Computed values

crystal, system, theory, lattice thermal conductivity κ_L in the c direction at room temperature from the phonon BTE with the r2SCAN functional [W/m-K], measured
zinc-blende boron arsenide, temperature: 300, r²SCAN, 1404.5, "thermal conductivity 1200 W/(m K) (zincblende, single crystal, two-step CVT growth)"